DFT results

amorphous SiO$_{2}$ bearing 4.1 OH groups per square nanometer, F atom (in F2Si; bonded to Si; one of 2 alike) of reacted SiF2 (inserted into a surface Si-O bond), adsorption density 0.69 nm⁻² by PBEsol ΔSCF on r2SCAN+rVV10 geometries (remark: not checked against measurements; one small patch, and a learned potential made the glass; the surface is metastable, as it has a lower form; other products may be lower) => F 1s binding energy minus that of F bonded to Si in gaseous SiF$_{2}$ -0.94 eV
0.5 ML O(3-fold hollow)/Mo(110)-(2×1), F atom (bonded to 3 Mo of the surface) of reacted SF6 (split into F3S (on O) and 3 × F (on Mo)), adsorption density 0.89 nm⁻² by r2SCAN ΔSCF on r2SCAN+rVV10 geometries (remark: not checked against measurements; other products may be lower) => F 1s XPS chemical shift referenced to F bonded to S in the free SF$_{6}$ molecule after addition of the adsorbate-free surface's work function -5.27 eV, initial-state contribution to the F 1s core-level shift relative to F bonded to S in gas-phase SF$_{6}$, with the work function of the adsorbate-free surface added -1.12 eV, F 1s core-level shift minus its initial-state part, both relative to F bonded to S in gas-phase SF$_{6}$ and with the adsorbate-free surface work function added -4.15 eV